TaNiSi (#12) / r²SCAN+rVV10 / volume per atom 13.2 Å^3/atom